DFT results

Within r²SCAN, Ta₂S₃ (tantalum sulfide) in P2₁/m, no. 11 is found to have a reflectance (450 nm) of 36 %, a reflectance (550 nm) of 35 %, a reflectance (633 nm) of 34 % and a reflectance (650 nm) of 33 %.
Within r2SCAN+rVV10, Ag(XeF₂)₂(PF₆) in I4/mcm, no. 140 is found to have an electron mass (in the ab plane) of 1.6 m_e and an electron mass (along c) of 3.1 m_e.